Simulation summary

| compound | space group | system | method | remark | E_vac − E_CBM [eV] | expt. |
|---|---|---|---|---|---|---|
| GeSiN₂O | - | (100) surface slab, about 10 Å thick (on the ordered crystal's own axes), with As for the outermost N | DFT (PBE) | - | 3.81 | - |
| In₂SeS | - | two-dimensional structure | HSEsol | doubtful | 4.24 | - |
| YGaAlN₃(100) surface | P2₁ | 10.2 Å film | HSE06@PBE | - | 1.65 | - |
| Sb₂S₃ | R3̄m | two-dimensional structure, 2 layers | revPBE | - | 4.97 | - |
| GeAsSe | Pnna | two-dimensional structure, 1 layer | HSE06@PBE | - | 3.45 | - |
| Al₄N₃P(112̄0) surface | P3m1 | 8.2 Å film | PBE+D3(BJ) | - | 3.46 | - |
| GaAl₂P₃(112̄0) surface | P3m1 | 3.9 Å film | revPBE | - | 3.51 | - |
| CdSe | - | (110) surface slab, about 9 Å thick, with Te for the outermost Se | r²SCAN+D3(BJ) | - | 3.81 | - |
| BN | - | neutral V_N center in a sheet, 32-atom cell | DFT-LDA | - | 3.22 | - |
| beta-Ag2Te | P21/c | (010) surface, 6.6 Å film | r²SCAN+D4 | - | 4.32 | - |
| In₂GaSb₃Te₉ | - | two-dimensional structure | DFT (PBE) | doubtful | 4.90 | - |
| CuCl | - | (110) film, about 9 Å thick, with I for the outermost Cl | MS2 | - | 3.69 | - |
| In2TeSe | R3m | sheet, 1 layer | PBEsol+D3(BJ) | doubtful | 3.73 | - |
| GeSb2SeTe3 | R3m | sheet, 1 layer | r²SCAN+rVV10 | doubtful | 4.04 | - |
| InAlS₃(112̄0) surface | R3c | 9.4 Å film | DFT (PBE) | - | 4.69 | - |
| α-Ga₂O₃(0001) surface | - | 9.0 Å film | HSE06@PBE | - | 3.64 | Ga2O3 (β): electron affinity 4 eV (bulk) |
| Li₄CaMgSi₂(112̄0) surface | R3m | 4.5 Å film | r²SCAN+D4 | - | 2.76 | - |
| t-HfO₂(100) surface | - | 3.6 Å film | DFT-LDA | - | 2.65 | HfO2 (phase not stated): electron affinity 2.5 eV |
| zinc-blende AlAs(110) surface | F4̄3m | 16.2 Å film | PBEsol+D3 | - | 4.33 | AlAs (zincblende, F-43m): electron affinity 3.5 eV (298 K) |
| BaCl2 | - | (001) film, about 9 Å thick | HSE06 hybrid DFT | - | 1.28 | - |
| cubic AlN(110) surface | F4̄3m | 4.6 Å film | r2SCAN meta-GGA | - | 3.17 | AlN (P63mc): electron affinity 1.9 eV |
| In₄S₅Se(100) surface | C2 | 4.9 Å film | DFT (PBE) | - | 5.36 | - |
| GeBrI | P3m1 | two-dimensional structure, 2 layers | LDA+SOC | doubtful | 4.03 | - |
| LiSbTe₂(100) surface | P4̄2₁m | 7.3 Å film | rev-vdW-DF2 | - | 4.36 | - |